Calculated properties

Crystal	System	Theory	Remark	Result
hydroxylated monoclinic ZrO2(-111), with 4.5 bridging OH per nm²	reaction O-H* + O-Zr(NEtMe)3* → (O)2Zr(NEtMe)2* + HNEtMe (later ligand exchange; following O-H* + Zr(NEtMe)4 → O-Zr(NEtMe)3* + HNEtMe; the grafted Zr is bonded to two O of the surface), 1.33 nm² cell	HSE06-D3(BJ)//r2SCAN+rVV10	not checked against measurements	reaction energy (to the separated products, at the best site found) 0.84 eV; reaction energy (to the adsorbed products, before desorption) 0.67 eV
SiMe3(NEt2) adsorbed on hydroxylated anatase TiO2(001), with 4.7 terminal OH per nm²	coverage 0.78 per nm², intact	r2SCAN+rVV10	the real surface's reconstruction is left out; at best metastable, as a reacted form is lower in r2SCAN+rVV10	net Bader charge on the adsorbate 0.07 e; vacuum level shift on adsorption -0.38 eV